{"formula": "Ag3BrI2", "sg": "Imm2, No. 44", "case": "(100) surface plane, t_film = 11.3 Å", "xc": "PBEsol", "electron affinity [eV]": 4.3}
{"formula": "RbSrCl3", "sg": "Pnma, No. 62", "case": "(001) surface plane, t_film = 11.4 Å", "xc": "PBEsol", "electron affinity [eV]": 2.1}
{"formula": "SrHOI", "sg": "Pnma, No. 62", "case": "(010) surface plane, t_film = 10.5 Å", "xc": "HSE06", "electron affinity [eV]": 1.5}
{"formula": "InGa2AlP4", "sg": "P3m1, No. 156", "case": "(11-20) surface plane, t_film = 7.8 Å", "xc": "BLYP+D3(BJ)", "electron affinity [eV]": 3.3}
{"formula": "zinc metasilicate", "sg": "Pnma, No. 62", "case": "(001) surface plane, t_film = 9.6 Å", "xc": "HISS", "electron affinity [eV]": 3.0}
{"formula": "Ga2Al3N5", "sg": "C2/m, No. 12", "case": "(100) surface plane, t_film = 9.8 Å", "xc": "r²SCAN+D3(BJ)-ATM", "electron affinity [eV]": 2.5}
{"formula": "CsBr2", "sg": "I4/mmm", "case": "(110) surface, 6.9 Å film", "xc": "HSE06", "electron affinity [eV]": 3.0}
{"formula": "KH2NiPO5", "sg": "Pmn21, No. 31", "case": "(100) surface plane, t_film = 5.5 Å", "xc": "HISS", "electron affinity [eV]": 1.9}